Simulation summary

We ran HSE06 on Mg₂SSe in R-3m (external pressure of 10 GPa) and found that its theoretical band gap is 3.08 eV.
When B₄AsP₃ in Cm is calculated with PBEsol, the volume is 12.0 Å³ per atom.
When Rb₂Mg₂PAs in P4mm is calculated with LAK, the hole mass (harmonic mean over directions) is 0.750 m_e.
When Li₂TaNbO₆ in P1 is calculated with r2SCAN, the density is 5.188 g/cm³, the mean distance to the nearest neighbour is 1.952 Å, the lattice constant a is 5.078 Å, the lattice constant b is 5.165 Å, the lattice constant c is 5.315 Å and the mean distance from Ta to its 6 nearest neighbours is 1.992 Å.
When SrAlSn in P-6m2 is calculated with r2SCAN, the formation energy is -0.50 eV per atom.
We ran TM on Ti₃RhPt₂ in P4/mmm and found that its density of states within about 0.2 eV of the Fermi level is 1.088 states/eV per atom.
We ran PBEsol on Mg₇CdO₈ in Pmmm (remark: without LO-TO splitting) and found that its highest zone-center phonon is 614 cm⁻¹.
We ran OFR2 on Ta₃Nb₂ in R-3m and found that its formation energy is 0.00 eV per atom.